Within DFT-PBEsol, S substituting for Si at the coincidence interface of tetragonal MoSi2(110) with Ti(0001) (0.71 nm² of interface per solute atom, supercell with 4:9 surface cells, rotation angle 0.1°, in-plane strains in Ti of 2.8% and 2.5%) (remark: the same calculation in r2SCAN missed its lab check; an idealized interface, with no sites tried inside the Ti; a lower structure may exist; a lower, rearranged form isn't counted; the conductor would break within itself first) is found to have a Rice-Wang change in the work of separation per solute atom (negative if embrittling) (solute on the Ti fracture surface) of -1.83 eV.
Within r²SCAN+rVV10, Ru adatom on a free-standing 1H-MoS2 monolayer with a nearest-neighbour S divacancy in the top layer (at the saddle point for penetration through the sheet) is found to have a deformation energy of the sheet of 3.67 eV.
Within r²SCAN-D4//ωB97X-D3(BJ), gaseous CHFCl (name: chlorofluoromethyl radical) is found to have an adiabatic ionization energy of 8.52 eV.
Ni adatom on a freestanding 2H-MoSe2 monolayer was studied in r²SCAN+rVV10 + SOC (remark: such values missed their lab check), where its transition level above valence band (+1/0) equals -0.13 eV, its transition level below conduction band (+1/0) equals 1.60 eV and its transition level relative to the vacuum level (+1/0) equals -5.62 eV.